Calculated properties

r2SCAN run on reduced-density amorphous InGaZnO4 (ρ = 4.75 g cm⁻³), Ga atom (bonded to 4 O; 3.82 Å from the defect) at interstitial H (charge -1; as H on metal; nearest metals In at 1.7 Å, In at 3.0 Å, Ga at 3.2 Å, In at 3.3 Å and Zn at 3.6 Å) (remark: not checked against measurements; a learned potential made the glass; usually not the lowest form at this charge; without the cell's charged background, about 0.2 eV higher per unit of positive charge; with the core hole its sign may differ) finished: initial-state Ga 1s binding energy relative to the average for gallium in the defect-free film = 0.10 eV, Ga 1s BE shift (initial state only, same atom, defective minus pristine) = -0.10 eV